Computed values

DFT-LDA gives WTiN2 (Pmm2) (remark: doubtful: differences from other cells or methods may come from unequal k-meshes, smearings or other settings) a lowest optical phonon frequency at Γ (imaginary shown as negative) of 250.7 1/cm. Stillinger-Weber (force field) predicts that greenockite (cadmium monosulfide) (+2% uniaxial strain along [11-20]) has a lowest optical phonon frequency at Γ (imaginary shown as negative) of 95.61 1/cm.